Simulation summary

1. Cs2CdS2 in Ibam, +0.8% biaxial strain in the (010) plane: LDA computed smallest direct gap 2.198 eV